FeIr<sub>5</sub>Al<sub>6</sub> (Cmmm, No. 65), wavelength: 633, thickness: 10 / r2SCAN / CIELAB b* 3 / chroma C* 3 / solar-weighted absorptance of a planar surface 50 % / light transmittance τ<sub>v</sub> of a layer of thickness 10 nm under daylight illumination 33 % / hyperbolic window width ΔE 0.00 eV / reflectance difference between polarizations at 633 nm 1 points
Ga3Te (R-3m), wavelength: 633, thickness: 10 / PBEsol / CIELAB b* -1 / chroma C* 1 / solar-weighted absorptance of a planar surface 20 % / light transmittance τ<sub>v</sub> of a layer of thickness 10 nm under daylight illumination 13 % / hyperbolic window width ΔE 0.00 eV / reflectance difference between polarizations at 633 nm 1 points
Cu<sub>3</sub>TiTe<sub>4</sub> (P-43m, No. 215), wavelength: 633, thickness: 10 / PBEsol / CIELAB b* 6 / chroma C* 7 / solar-weighted absorptance of a planar surface 63 % / light transmittance τ<sub>v</sub> of a layer of thickness 10 nm under daylight illumination 31 % / hyperbolic window width ΔE 0.00 eV / reflectance difference between polarizations at 633 nm 0 points
Zr<sub>3</sub>S (Cmcm, No. 63), wavelength: 633, thickness: 10 / PBEsol / CIELAB b* 3 / chroma C* 3 / solar-weighted absorptance of a planar surface 40 % / light transmittance τ<sub>v</sub> of a layer of thickness 10 nm under daylight illumination 20 % / hyperbolic window width ΔE 0.00 eV / reflectance difference between polarizations at 633 nm 12 points